{"formula": "Si0.63Sr0.24B0.13O0.6N0.73 glass", "xc": "r²SCAN+rVV10", "remark": "a learned potential made the glass", "average bond length [angstrom]": 2.033, "energy of formation [eV atom⁻¹]": -1.959}
{"formula": "B2O3–K2O–SiO2 glass (50.9 mol% B2O3, 24.6 mol% K2O, 24.6 mol% SiO2)", "xc": "r²SCAN+rVV10", "remark": "a learned potential made the glass", "average bond length [angstrom]": 2.076, "energy of formation [eV atom⁻¹]": -2.565}
{"formula": "Al0.77Ba0.15B0.08O0.79N0.42 glass", "xc": "r²SCAN+rVV10", "remark": "a learned potential made the glass", "average bond length [angstrom]": 2.057, "energy of formation [eV atom⁻¹]": -2.461}
{"formula": "Si0.65Mg0.23B0.12O1.2N0.34 glass", "xc": "r²SCAN+rVV10", "remark": "a learned potential made the glass", "average bond length [angstrom]": 1.750, "energy of formation [eV atom⁻¹]": -2.438}
{"formula": "SiO2–SrO–B2O3 glass (54.7 mol% SiO2, 40 mol% SrO, 5.3 mol% B2O3)", "xc": "r²SCAN+rVV10", "remark": "a learned potential made the glass", "average bond length [angstrom]": 2.111, "energy of formation [eV atom⁻¹]": -3.105}
{"formula": "Si0.51Mg0.2B0.19Al0.1O0.69N0.64 glass", "xc": "r²SCAN+rVV10", "remark": "a learned potential made the glass", "average bond length [angstrom]": 1.779, "energy of formation [eV atom⁻¹]": -1.978}
{"formula": "Si0.59Ca0.18Mg0.15B0.08O0.53N0.73 glass", "xc": "r²SCAN+rVV10", "remark": "a learned potential made the glass", "average bond length [angstrom]": 1.944, "energy of formation [eV atom⁻¹]": -1.914}